First-principles data

We ran rMGGAC on RhPt5 in Cmmm (+1.5% biaxial strain in the (010) plane) and found that its mean density of states in a window of roughly ±0.2 eV centred on E_F is 1.774 states/eV per atom. We ran DFT-r2SCAN on PtNiAl2 in I-4m2 and found that its mean density of states in a window of roughly ±0.2 eV centred on E_F is 0.230 states/eV per atom, its Fermi-surface average of v_F is 8.015 10⁵ m/s, its isotropically averaged Drude plasma energy is 5.644 eV, its ħω_p,ab is 6.235 eV, its c-axis unscreened plasma energy is 4.220 eV and its orientationally averaged ρλ figure of merit is 13.52 10⁻¹⁶ Ω m².